1. breaking of the Si-Ge bond in a cluster model of SiGe, SiH2(OH)-GeH3, on reaction with F⁻ in the aqueous phase, 3 further explicit waters, etchant at 1 mol/L, associative path: ωB97M-V/SMD//B3LYP-D4 (remark: this method missed its lab check) ΔG of the reactant complex vs. separated reactants (25 °C) 22.3 kJ mol⁻¹, ΔG for forming the first intermediate, an adduct, from the separate reactants at 25 °C 28.7 kJ mol⁻¹, ΔG_TS2 relative to the free reactants (Si-Ge breaking, T = 25 °C) 30.4 kJ mol⁻¹, free energy of intermediate 2, with the bond cleaved and a new group on the centre, relative to the isolated reactants at 25 °C 20.3 kJ mol⁻¹, Gibbs free energy of TS3 (H transfer) relative to the separated reactants at 25 °C 25.0 kJ mol⁻¹, G_rel of the product complex (25 °C, reference: infinitely separated reactants) -53.5 kJ mol⁻¹
2. amorphous SiO2 surface bearing 4.1 OH groups per nm², reaction O-H* + HfCp2Cl2 → O-Hf(C5H5)2Cl* + HCl (HfCp2Cl2 = dichlorobis(cyclopentadienyl)hafnium) at a full inhibitor layer of bis(dimethylamino)dimethylsilane (bound by SiMe2(NMe2)2 + H* → SiC4H12N* + C2H7N; 2.1 per nm²), 1.45 nm² cell: rev-vdW-DF2//r²SCAN+rVV10 (remark: not checked against measurements; one patch of a glass that a learned potential made; the slab has a lower form) energy of the adsorbed products relative to the separated reactants 1.06 eV, ΔEr for non-interacting reactants going to non-interacting products 1.22 eV
3. amorphous In-Zn mixed oxide with a molar In-to-Zn ratio of 1:1, O atom (bonded to 3 In; to 4 In without the defect; 1.36 Å from the defect) at interstitial H (charge +1; as a hydroxyl; nearest metals In at 2.6 Å, In at 2.6 Å, In at 2.7 Å, In at 2.8 Å and In at 2.8 Å): r²SCAN (remark: such values missed their lab check; a learned potential made the glass; includes a lasting rearrangement of the glass) ¹⁷O C_Q -3.56 MHz, electric-field-gradient (EFG) asymmetry η 0.88
4. the gas-phase dissociative ionization e⁻ + IrCl → Ir⁺ + Cl + 2 e⁻: ωB97M-V//ωB97X-D3(BJ) (remark: not checked against measurements; a ground state's spin is unsure) thermochemical threshold Eth(0 K) 12.47 eV
5. breaking of the Hf-O bond in a cluster model of HfO2, Hf(OH)3-OHf(OH)3, on reaction with F⁻ in the aqueous phase, 3 further explicit waters, etchant at 1 mol/L, a path on which the metal first binds the new group: r²SCAN-D4/SMD//B3LYP-D4 (remark: this method missed its lab check; the change with temperature is unreliable; the metal has fewer neighbors than in many solids, so may react far more easily than its film; the metal may hold too few waters; ωB97M-V's barriers on metals are below measured ones; forms with a further bridge, which can be much lower, were left out) log10 of the pseudo-first-order Eyring rate constant per bond in s⁻¹ at 80 °C and 1 mol/L etchant 6.0
6. Al adatom on Al/Sc-terminated C15 Al2Sc(110), ideal cut, lowest-energy termination: RPBE (remark: the same calculation in r2SCAN missed its lab check on pure metals' adatoms; a lower path may exist; uses lower magnetic states in which it wasn't relaxed; this ideal face wouldn't be stable in equilibrium) activation energy for migration across [-110] 1.75 eV
7. bare Ru(0001) surface, reaction Ru(dmbd)(CO)3 → C9H9O3Ru* + H* (by C-H scission; Ru(dmbd)(CO)3 = tricarbonyl(2,3-dimethylbutadiene)ruthenium) at a full inhibitor layer of butanethiol (bound by BuSH → C4H9S* + ½ H2; 5.7 per nm²), 1.57 nm² cell, gas at 10 Pa: transition-state theory on optB88-vdW//r²SCAN+rVV10 (remark: not checked against measurements; a structure isn't fully relaxed; from a constrained structure, not a true saddle; the final products' energy is unknown; with estimated vibrations) log10 of the net rate per site in s⁻¹ at 150 °C, for this reaction in the absence of competing ones -78.0, log10 of the net rate per site in s⁻¹ at 250 °C, for this reaction in the absence of competing ones -63.7, log10 of the net rate per site in s⁻¹ at 350 °C, for this reaction in the absence of competing ones -53.9
8. indium gallium zinc oxide (P2/m, no. 10), defect pair of a N atom occupying an O lattice site and a Zn antisite on the Ga site, Ga and Zn ordered in rows, charge +3, spin 1/2, on the O site with 1 Ga and 3 In at a mean 2.15 Å, about C1 symmetry, nucleus: Zn with 4 O at 1.94 to 2.19 Å, 3.01 Å from the atom with the most spin: HSE (remark: the isotropic part lacks core polarization) smallest-magnitude principal value of the ⁶⁷Zn hyperfine tensor 10.3 MHz, ⁶⁷Zn HFC tensor eigenvalue of intermediate magnitude 11.0 MHz, ⁶⁷Zn principal hyperfine coupling constant (largest in magnitude) 14.8 MHz